Computed values

Calculations on LaPdPtGe2 (space group F222) (I-4m2 order) with HSE yield a calculated band gap of 0.00 eV. Calculations on Ca2Cd4Zn3Ga (space group P-4m2) with r²SCAN yield a calculated band gap of 0.00 eV. Calculations on BaLuAgS2Te (space group Cmcm) with r²SCAN yield a calculated band gap of 1.12 eV. Calculations on SrNiSn2Ge (space group I4mm) with HISS yield a calculated band gap of 0.00 eV. With GGA-PBEsol, we obtain for Si4C3Ge (space group Pm) a calculated band gap of 0.00 eV. Calculations on MoCo (space group R-3m) with rSCAN (remark: not the ground state) yield a calculated band gap of 0.00 eV. Calculations on Ti2FeCu (space group P4/mmm) with HISS yield a calculated band gap of 0.00 eV. With HSE, we obtain for delta-potassium hexafluoroaluminate (started as Immm) a calculated band gap of 8.55 eV. With HSE, we obtain for Na2LiSbTe4 (space group I-4) a calculated band gap of 0.82 eV. With HSE, we obtain for CuS (space group C2/c) a calculated band gap of 0.00 eV. Calculations on SiSb4Te7 (space group P-3m1) with PBEsol0 (remark: doubtful) yield a calculated band gap of 1.03 eV. With DFT-LDA, we obtain for Mg6MnAs2 (space group P-62m) (+1.5% uniaxial strain along [0001]) a calculated band gap of 0.00 eV.